Simulation summary

When Cu7Ag2 (P-31m) (under +4.5% shear between [0001] and [1-100]) is calculated with r²SCAN, the density of states within about 0.2 eV of the Fermi level is 0.257 states/eV per atom, the energy relative to the unstrained cell is 3.829 meV/atom and the shear stress is 2.017 GPa.
When Lu2C3N6 (C2/m) is calculated with AM05, the electron effective mass is 0.76 electron masses.